| compound | space group | system | theory | share of antisites at 1000 K by a learned potential's cluster expansion [%] | ordering energy by a learned potential's cluster expansion [meV per atom] |
|---|---|---|---|---|---|
| RbHfON | P4/nmm | pair: N O | PET-MAD, in a cluster expansion on structures that the potential relaxed and DFT didn't | 0.0 | 268 |